Calculations on Ag₂OF (Cmme, #67) with r2SCAN meta-GGA (remark: the magnetic order is undecided) yield a max. atomic moment of 0.17 μB, a μ_0M_s of 0.00 T, an unsigned degree of spin polarisation at E_F of 0.00 % and a magnetic energy difference ΔE = E_other − E_FM (lowest-energy other order) of -3 meV per magnetic atom.
Calculations on Mg₂CdFeSb₈O₂₄ (Pmmm, #47) with r2SCAN+U yield a max. atomic moment of 3.49 μB, a μ_0M_s of 0.00 T and a magnetic energy difference ΔE = E_other − E_FM (lowest-energy other order) of -5 meV per magnetic atom.
Calculations on HgNi₃SbO₈ (R3̄m, #166) with r2SCAN+U (remark: the magnetic order is undecided) yield a max. atomic moment of 1.06 μB, a μ_0M_s of 0.06 T, an unsigned degree of spin polarisation at E_F of 100 % and a magnetic energy difference ΔE = E_other − E_FM (lowest-energy other order) of -2 meV per magnetic atom.
With r2SCAN meta-GGA, we obtain for Fe2PdSn (P3m1) (remark: the magnetic order is undecided) a max. atomic moment of 3.08 μB, a μ_0M_s of 0.98 T, an unsigned degree of spin polarisation at E_F of 38 % and a magnetic energy difference ΔE = E_other − E_FM (lowest-energy other order) of 0.0 meV per magnetic atom.
With r2SCAN meta-GGA, we obtain for Fe3SnSi (P4/nmm) (remark: the magnetic order is undecided) a max. atomic moment of 2.75 μB, a μ_0M_s of 0.00 T, an unsigned degree of spin polarisation at E_F of 0.00 % and a magnetic energy difference ΔE = E_other − E_FM (lowest-energy other order) of -1 meV per magnetic atom.
Calculations on Ti₅NiSb₃ (P6₃/mcm, #193) with r2SCAN meta-GGA (remark: the magnetic order is undecided) yield a max. atomic moment of 0.19 μB, a μ_0M_s of 0.00 T, an unsigned degree of spin polarisation at E_F of 0.00 % and a magnetic energy difference ΔE = E_other − E_FM (lowest-energy other order) of 0.0 meV per magnetic atom.
Calculations on CdFe₂S₄ (I4̄2m, #121) with r2SCAN+rVV10 yield a max. atomic moment of 3.44 μB, a μ_0M_s of 0.00 T and a magnetic energy difference ΔE = E_other − E_FM (lowest-energy other order) of -425 meV per magnetic atom.
Calculations on Mn₄NiIr₂Ga (I4̄m2, #119) with r2SCAN meta-GGA yield a max. atomic moment of 3.68 μB, a μ_0M_s of 0.06 T, an unsigned degree of spin polarisation at E_F of 9 % and a magnetic energy difference ΔE = E_other − E_FM (lowest-energy other order) of -278 meV per magnetic atom.
Calculations on Ca₅LaCo₆N₆ (P2₁/m, #11) with r2SCAN meta-GGA yield a max. atomic moment of 1.39 μB, a μ_0M_s of 0.00 T, an unsigned degree of spin polarisation at E_F of 0.00 % and a magnetic energy difference ΔE = E_other − E_FM (lowest-energy other order) of -166 meV per magnetic atom.
Calculations on CuFeNbO₆ (P2₁, #4) with r2SCAN+U yield a max. atomic moment of 3.97 μB, a μ_0M_s of 0.00 T, an unsigned degree of spin polarisation at E_F of 0.00 % and a magnetic energy difference ΔE = E_other − E_FM (lowest-energy other order) of -52 meV per magnetic atom.
Calculations on FeGeTe₃ (R3̄, #148) with r2SCAN+rVV10 (remark: the magnetic order is undecided) yield a max. atomic moment of 3.08 μB, a μ_0M_s of 0.00 T and an unsigned degree of spin polarisation at E_F of 0.00 %.
Calculations on CaMgCoSnS₄ (I4̄m2, #119) with r2SCAN meta-GGA yield a max. atomic moment of 2.19 μB, a μ_0M_s of 0.00 T, an unsigned degree of spin polarisation at E_F of 0.00 % and a magnetic energy difference ΔE = E_other − E_FM (lowest-energy other order) of -36 meV per magnetic atom.
With r2SCAN meta-GGA, we obtain for Ni₂AlZr₂N₅ (C2/m, #12) a max. atomic moment of 1.40 μB, a μ_0M_s of 0.00 T and a magnetic energy difference ΔE = E_other − E_FM (lowest-energy other order) of -182 meV per magnetic atom.
Calculations on Zn3MnVN4 (P1) with r2SCAN meta-GGA yield a max. atomic moment of 3.62 μB, a μ_0M_s of 0.00 T, an unsigned degree of spin polarisation at E_F of 37 % and a magnetic energy difference ΔE = E_other − E_FM (lowest-energy other order) of -136 meV per magnetic atom.
Calculations on Ni₂SnO₄ (Cmmm, #65) with r2SCAN+U yield a max. atomic moment of 1.69 μB, a μ_0M_s of 0.00 T and a magnetic energy difference ΔE = E_other − E_FM (lowest-energy other order) of -86 meV per magnetic atom.
Calculations on CrMn₂Pd (Cmcm, #63) with r2SCAN meta-GGA yield a max. atomic moment of 3.87 μB, a μ_0M_s of 0.86 T, an unsigned degree of spin polarisation at E_F of 12 % and a magnetic energy difference ΔE = E_other − E_FM (lowest-energy other order) of -491 meV per magnetic atom.
Calculations on Sr₂Ca₂Fe₆Ru₂GeSi₇ (P4mm, #99) with r2SCAN meta-GGA (remark: the magnetic order is undecided) yield a max. atomic moment of 2.61 μB, a μ_0M_s of 0.00 T, an unsigned degree of spin polarisation at E_F of 0.00 % and a magnetic energy difference ΔE = E_other − E_FM (lowest-energy other order) of -16.2 meV per magnetic atom.
Calculations on Co₅Si₃ (Cmmm, #65) with r2SCAN meta-GGA yield a max. atomic moment of 1.20 μB, a μ_0M_s of 0.00 T, an unsigned degree of spin polarisation at E_F of 0.00 % and a magnetic energy difference ΔE = E_other − E_FM (lowest-energy other order) of -16.4 meV per magnetic atom.
Calculations on Mg₄VO₅ (P3̄m1, #164) with r2SCAN meta-GGA yield a max. atomic moment of 2.09 μB, a μ_0M_s of 0.00 T and a magnetic energy difference ΔE = E_other − E_FM (lowest-energy other order) of -407 meV per magnetic atom.
With r2SCAN meta-GGA, we obtain for Nb₂V₁₀Au₃Hg (Fmm2, #42) (remark: the magnetic order is undecided) a max. atomic moment of 1.53 μB, a μ_0M_s of 0.00 T, an unsigned degree of spin polarisation at E_F of 0.00 % and a magnetic energy difference ΔE = E_other − E_FM (lowest-energy other order) of -85 meV per magnetic atom.
Calculations on Sr2Co2ScN3 (C2/m) with r2SCAN meta-GGA yield a max. atomic moment of 1.49 μB, a μ_0M_s of 0.00 T and a magnetic energy difference ΔE = E_other − E_FM (lowest-energy other order) of -175 meV per magnetic atom.
Calculations on MnCoSi2 (P21) with r2SCAN meta-GGA yield a max. atomic moment of 1.79 μB, a μ_0M_s of 0.54 T, an unsigned degree of spin polarisation at E_F of 68 % and a magnetic energy difference ΔE = E_other − E_FM (lowest-energy other order) of 17 meV per magnetic atom.
Calculations on Cu₂Ni₂O₅ (P1̄, #2) with r2SCAN+U yield a max. atomic moment of 1.66 μB, a μ_0M_s of 0.27 T and a magnetic energy difference ΔE = E_other − E_FM (lowest-energy other order) of -174 meV per magnetic atom.
Calculations on TlMg₂OsO₆ (R3, #146) with HSE06 hybrid DFT yield a max. atomic moment of 1.43 μB, a μ_0M_s of 0.00 T and a magnetic energy difference ΔE = E_other − E_FM (lowest-energy other order) of -41 meV per magnetic atom.